Calculated properties

Q: What does r²SCAN+rVV10 give for a (001) slab of MnKAs (P4/nmm, tetragonal) (outermost layer K, subsurface As) (remark: The ionisation energy lies outside the usual range, so it may be wrong)?
A: The out-of-plane displacement of outer potassium atoms (positive away from the slab centre) is 0.01 Å.

Q: What does r²SCAN+rVV10 give for a (100) slab of SnCdTl2Te4 (I-42m, tetragonal) (outermost layer 2 Te, subsurface Tl2CdSn)?
A: The out-of-plane displacement of outer tellurium atoms (positive away from the slab centre) is 0.01 Å.

Task: estimate the DFT-r2SCAN result for a (100) slab of Ga2MgSc2 (P4/mbm, tetragonal) (outermost layer half a plane of Mg, subsurface Ga).
Answer: out-of-plane displacement of outer magnesium atoms (positive away from the slab centre) -0.08 Å

Task: estimate the DFT-r2SCAN result for the (100) surface of Pd5AlSi (P4/mmm) (ending in half a plane of Pd2Al over Pd3Si).
Answer: out-of-plane displacement of outer palladium atoms (positive away from the slab centre) -0.10 Å and out-of-plane displacement of outer aluminum atoms (positive away from the slab centre) -0.44 Å

Task: estimate the DFT-r2SCAN result for a (100) slab of PbYb (P4/mmm, tetragonal) (outermost layer half a plane of Yb, subsurface Pb).
Answer: out-of-plane displacement of outer ytterbium atoms (positive away from the slab centre) -0.32 Å

Q: What does DFT-r2SCAN give for the (100) surface of CaPtGe2 (Cmcm) (ending in CaPtGe2 over CaPtGe2)?
A: The out-of-plane displacement of outer germanium atoms (positive away from the slab centre) is 0.16 Å and the out-of-plane displacement of outer platinum atoms (positive away from the slab centre) is -0.18 Å.

Q: What does DFT-r2SCAN give for a (100) slab of Zr5BN4 (I4/m, tetragonal) (outermost layer half a plane of ZrB, subsurface ZrN)?
A: The out-of-plane displacement of outer zirconium atoms (positive away from the slab centre) is -0.13 Å and the out-of-plane displacement of outer boron atoms (positive away from the slab centre) is 0.03 Å.

Task: estimate the DFT-r2SCAN result for a (10-11) slab of MoSc6O12 (R-3, rhombohedral) (outermost layer 2 O, subsurface Sc).
Answer: out-of-plane displacement of outer oxygen atoms (positive away from the slab centre) -0.06 Å

Q: What does DFT-r2SCAN give for a (001) slab of CaC2-type lanthanum dicarbide (outermost layer C, subsurface La)?
A: The out-of-plane displacement of outer carbon atoms (positive away from the slab centre) is -0.03 Å.

Task: estimate the r²SCAN+U result for a (131) slab of NiLa2O3F2 (Cccm, orthorhombic) (outermost layer OF, subsurface F).
Answer: out-of-plane displacement of outer fluorine atoms (positive away from the slab centre) -0.25 Å and out-of-plane displacement of outer oxygen atoms (positive away from the slab centre) -0.23 Å

Q: What does DFT-r2SCAN give for the (101) surface of La3Cu4P4O2 (I4/mmm) (ending in half a plane of La over Cu)?
A: The out-of-plane displacement of outer lanthanum atoms (positive away from the slab centre) is -0.17 Å.

Q: What does DFT-r2SCAN give for the (101) surface of ScRh2Si2 (I4/mmm) (ending in half a plane of Sc over Rh)?
A: The out-of-plane displacement of outer scandium atoms (positive away from the slab centre) is -0.44 Å.

Task: estimate the DFT-r2SCAN result for the (001) surface of RbBF4 (Pnma) (ending in F over F and Rb).
Answer: out-of-plane displacement of outer fluorine atoms (positive away from the slab centre) -0.02 Å

Task: estimate the DFT-r2SCAN result for a (001) slab of Cr2MoC (Cmcm, orthorhombic) (outermost layer Cr, subsurface MoC).
Answer: out-of-plane displacement of outer chromium atoms (positive away from the slab centre) -0.22 Å

Task: estimate the DFT-r2SCAN result for a (100) slab of Zn5RuSc6 (Cmmm, orthorhombic) (outermost layer Zn5RuSc6, subsurface Zn5RuSc6).
Answer: out-of-plane displacement of outer ruthenium atoms (positive away from the slab centre) -0.37 Å

Q: What does r²SCAN+rVV10 give for a (112) slab of In2AgSbTe2 (I-4m2, tetragonal) (outermost layer InTe, subsurface AgSb)?
A: The out-of-plane displacement of outer indium atoms (positive away from the slab centre) is -1.23 Å and the out-of-plane displacement of outer tellurium atoms (positive away from the slab centre) is -0.33 Å.

Task: estimate the DFT-r2SCAN result for a (100) slab of Pd2CaF11 (I4/mcm, tetragonal) (outermost layer F, subsurface 2 F and Pd) (remark: The work function lies outside the usual range, so it may be wrong).
Answer: out-of-plane displacement of outer fluorine atoms (positive away from the slab centre) 0.07 Å

Q: What does DFT-r2SCAN give for the (11-3) surface of La2ZnRhO6 (P21/c) (ending in O over 3 O)?
A: The out-of-plane displacement of outer oxygen atoms (positive away from the slab centre) is -0.18 Å.

Task: estimate the DFT-r2SCAN result for a (100) slab of SnSrF6 (Fm-3m, cubic) (outermost layer F, subsurface SrSnF4).
Answer: out-of-plane displacement of outer fluorine atoms (positive away from the slab centre) -0.01 Å

Q: What does DFT-r2SCAN give for a (010) slab of Au2La3Ca (Pmc2_1, orthorhombic) (outermost layer Ca, subsurface Au)?
A: The out-of-plane displacement of outer calcium atoms (positive away from the slab centre) is -0.06 Å.

Task: estimate the DFT-r2SCAN result for the (011) surface of CaV3Sb4 (Fmmm) (ending in Sb over Sb and V).
Answer: out-of-plane displacement of outer antimony atoms (positive away from the slab centre) -0.08 Å

Task: estimate the DFT-r2SCAN result for a (010) slab of Sn2Cr (Fddd, orthorhombic) (outermost layer half a plane of Cr2Sn2, subsurface Sn, Sn, Cr2Sn2 and Sn).
Answer: out-of-plane displacement of outer chromium atoms (positive away from the slab centre) -0.14 Å and out-of-plane displacement of outer tin atoms (positive away from the slab centre) 0.05 Å

Task: estimate the DFT-r2SCAN result for a (110) slab of Sn3Pu (Pm-3m, cubic) (outermost layer half a plane of PuSn, subsurface 2 Sn).
Answer: out-of-plane displacement of outer plutonium atoms (positive away from the slab centre) -0.23 Å and out-of-plane displacement of outer tin atoms (positive away from the slab centre) -0.15 Å

Task: estimate the DFT-r2SCAN result for the (31-1) surface of Y2Mo2C3 (C2/m) (ending in Mo over Y2C3).
Answer: out-of-plane displacement of outer molybdenum atoms (positive away from the slab centre) -0.28 Å